DFT results

Task: estimate the r²SCAN+rVV10 result for a gain peak (mostly the twist of CH2 bonded to C and N) in the infrared difference spectrum (after less before, reacting groups only, field normal to the surface, 20 cm-1 line width) of the step N-H* + Hf(NEtMe)4 → N-Hf(NEtMe)3* + HNEtMe on α-cristobalite SiO2(101) at a coverage of 4.9 NH2 nm⁻² (supercell cross-section 1.6 nm²) (remark: such values missed their lab check in r2SCAN+rVV10; one of several forms of this termination; the product may have lower forms).
Answer: ν̃_harm 1329 cm⁻¹

Task: estimate the GGA-PBEsol result for the band of the Si-Cl stretch of Cl bonded to Si (mixed with the motion of the slab's own bonds; one mode per cell) at the reacting site after the step MoO2Cl2 → MoO2Cl* + Cl* on clean silicon (100) surface with p(2×2) dimer buckling (supercell cross-section 1.2 nm²) (remark: the product may have lower forms).
Answer: ν̃_harm 523 cm⁻¹